DFT results

RPA+ on r2SCAN's orbitals gives In migration by the vacancy mechanism in Si (diamond-cubic, on Si's site, paired with a vacancy of Si, charge -1) (remark: In r2SCAN, at the lowest form, the triplet lies only +0.02 eV from the closed shell before it relaxes, and it has a path only in the smaller cell; r2SCAN's gap at that k-point is only 0.46 eV in one structure, and the RPA is unsure at small gaps; this method missed its lab check) a migration energy barrier for 3D percolation of 2.22 eV.